First-principles data

Calculations on a (001)-oriented surface of Fe2 Mn1 (Fmmm) (film thickness 5.9 Å) with DFT-PBEsol yield a net moment of 1.71 μB per atom.
With DFT-PBEsol, we obtain for a (10-10)-oriented surface of Fe1 Pd1 (R-3m) (film thickness 5.4 Å) a net moment of 1.66 μB per atom.
With DFT (LDA), we obtain for the (0001) surface of C40 VSi2 (P6422) (12.6 Å film) a net moment of 0.07 μB per atom.
With WC, we obtain for O6 Ru1 Sr2 Zr1 (P4/mmm) a net moment of 0.14 μB per atom.
Calculations on Ag3 Co4 Pd1 (R-3m) with DFT-PBEsol yield a net moment of 0.90 μB per atom.
Calculations on the (10-10) surface of PtCrSb2 (P-3m1) (14.3 Å film) with DFT-PBE yield a net moment of 0.82 μB per atom.
Calculations on a (100)-oriented surface of Cr1 O4 Ti1 (Pmn2_1) (film thickness 4.4 Å) with WC yield a net moment of 0.33 μB per atom.
Calculations on Co2 O6 Sn1 Ti1 (R3) with r2SCAN+rVV10 yield a net moment of 0.60 μB per atom.
Calculations on a (010)-oriented surface of Ge1 Mo1 O4 (Cmmm) (film thickness 6.7 Å) with DFT-PBE (remark: not the ground state) yield a net moment of 0.30 μB per atom.
With DFT-PBE, we obtain for a (110)-oriented surface of L10 PtFe (P4/mmm) (film thickness 7.6 Å) a net moment of 1.67 μB per atom.
With PBE0, we obtain for a (100)-oriented surface of Co1 Mg1 O2 (Pmn2_1) (film thickness 6.6 Å) (remark: not the ground state) a net moment of 0.75 μB per atom.
Calculations on S3 Se1 Sn1 V1 (P2_1/m) with DFT-HSE06 yield a net moment of 0.22 μB per atom.
Calculations on Br1 Cl2 Cs1 Cu1 (Cmcm) with DFT-PBE yield a net moment of 0.00 μB per atom.
With DFT-PBEsol, we obtain for Ag1 Al1 Co1 (P3m1) a net moment of 0.37 μB per atom.
Calculations on a 2D slab of Fe1 Mn1 P2 Te6 (R3) (1 ML) with DFT (LDA) (remark: doubtful) yield a net moment of 0.25 μB per atom.
Calculations on Fe1 Ru1 V2 (P4/mmm) with DFT-PBEsol yield a net moment of 0.30 μB per atom.